Calculated properties

Compound	Symmetry	Case	Method	Calculated E_gap [eV]
Mg2SrBaSi2	P4mm	-	r2SCAN-L	0.00
PdRb2S2	Immm	+0.5% uniaxial strain along [100]	r²SCAN	1.32
OsGa	Pm-3m	-	MS-PBEl	0.00
PbCa4O5	I4	on the lattice of Sr4PbO5	RS-DDH	4.50